Computed values

Calculations on HfW2 on a Si(111) substrate with r²SCAN with HSE06 band edges (remark: this method failed its lab check) yield a Schottky barrier Φn of 0.38 eV and a Schottky barrier Φp of 0.74 eV.

Calculations on a film of I-42d AgAlTe2(110) on I-42d ZnSnSb2(110) with r²SCAN+rVV10 with dielectric-dependent hybrid r²SCAN band edges (remark: not checked against measurements) yield a band offset VBM(AgAlTe2) − VBM(ZnSnSb2) of -1.01 eV and a band offset CBM(AgAlTe2) − CBM(ZnSnSb2) of 0.96 eV.

With r²SCAN+rVV10, we obtain for Imma MgB7(011)/P3121 Te(10-10) a work of separation of 1.65 J/m2, a shortest distance across the interface of 2.24 angstrom and a dipole potential step across the interface of 0.76 eV.

With r²SCAN+rVV10 with HSE06 band edges, we obtain for P63/mmc Zr2N2S(0001) on P63mc ZnO(10-10) a band offset VBM(Zr2N2S) − VBM(ZnO) of 1.57 eV and a band offset CBM(Zr2N2S) − CBM(ZnO) of 0.48 eV.